compound  symmetry  system  method  result
FrRb2TaTe4(100) surface  #121  thickness t = 8.7 Å  DFT-r2SCAN  specific surface energy 0.2 J/m2
NiRh2Zn3  #164  -  DFT-r2SCAN  enthalpy of formation -0.4 eV per atom
Al10CoCuW4  #123  -  DFT-r2SCAN  unit-cell edge length a 3.757 Å; unit-cell parameter c 16.38 Å
CuPt6W  #123  Pd replacing Pt (next to 4 Cu and 8 Pt), site fraction 1/24  DFT-HSE06  ΔE_sub 0.0 eV